Simulation summary

1. UOF4 in I4/m, No. 87: r²SCAN+D4 formation energy -3.45 eV per atom [experiment: UOF4 (phase not stated): formation enthalpy = -1924.6 kJ/mol (298.15 K)]
2. wurtzite ZnO in P63mc, No. 186: r²SCAN+rVV10 with independent particles and HSE06's gap, where absorption reaches 1 per μm photon energy at which absorption reaches 1 per μm 2.57 eV
3. HfNF in Pmmn, No. 59: r²SCAN+rVV10 net magnetic moment 0.00 μB per atom
4. Y2GeO5 in C2/c: r2SCAN static dielectric constant 11.6
5. chalcopyrite AgGaSe2 in I-42d, No. 122: r²SCAN+rVV10 with independent particles and r²SCAN+rVV10's gap, where absorption reaches 1 per μm photon energy at which absorption reaches 1 per μm 1.11 eV
6. Ba2Pb in P63/mmc, No. 194: r2SCAN density 6.20 g/cm³, energy above competing phases 46 meV/atom, cohesive energy 3.00 eV/atom, states at Fermi level 0.08 per eV per atom
7. ReAlSi in Cm, No. 8: r²SCAN+rVV10 energy above competing phases 36 meV/atom
8. LiSr(CO3)F in P-6, No. 174: r²SCAN+rVV10 density 3.56 g/cm³, energy above competing phases 56 meV/atom, cohesive energy 5.61 eV/atom
9. BiPaO4 in R-3m, No. 166: r²SCAN, of the electrons alone, at long wavelengths refractive index 2.490, birefringence 0.112
10. Sr7Tl6Br2 in Cmmm: r²SCAN+rVV10 formation energy -0.86 eV per atom
11. Rb2Si2O5 in C2/c: r²SCAN+rVV10 density 3.34 g/cm³, energy above competing phases 11 meV/atom, cohesive energy 5.59 eV/atom [experiment: Rb2Si2O5 (amorphous): density = 3.275 g/cm³]
12. YAlO3 in Pnma, temperature: 300, grain: 20: Boltzmann equation in r²SCAN mean lattice thermal conductivity at 300 K by the Boltzmann equation in r2SCAN 11.38 W/(m K), lattice thermal conductivity in its worst direction at 300 K by the Boltzmann equation in r2SCAN 9.99 W/(m K), ratio of the best direction's lattice thermal conductivity to the worst's at 300 K by the Boltzmann equation in r2SCAN 1.24, mean width of the phonons, as a share of their frequency, at 300 K by the Boltzmann equation in r2SCAN 1.5 %, share of the lattice thermal conductivity that is tunnelling between modes at 300 K by the Boltzmann equation in r2SCAN 5 %, lattice thermal conductivity in r2SCAN at 300 K in grains of 20 nm 4.1 W/(m K) [experiment: thermal conductivity = 11 W/(m K) (orthorhombic, single crystal, 300 K, undoped)]
13. SrZnPF in P4/nmm, No. 129: r2SCAN calculated band gap 1.19 eV
14. Ca3Ga2N4 in C2/c, No. 15: r²SCAN+rVV10 mean electron effective mass 0.29 electron masses
15. Sr2GeO4 in I4/mmm, No. 139: HSE06 calculated least direct gap 5.07 eV, density 5.72 g/cm³, energy above competing phases 91 meV/atom
16. ReTeS in F-43m, No. 216: r2SCAN electronic permittivity by r2SCAN 15.48